Simulation summary

* RbLiCd3S4 (R3m): PBEsol, quasi-harmonic to first order axial thermal expansivity in the c direction at 300 K from DFT-PBEsol 14.6 ppm/°C
* PbPdY (#189): PBEsol, quasi-harmonic to first order axial thermal expansivity in the c direction at 300 K from DFT-PBEsol 6.6 ppm/°C
* La2CdAl3 (R-3m): PBEsol, quasi-harmonic to first order axial thermal expansivity in the c direction at 300 K from DFT-PBEsol 17.4 ppm/°C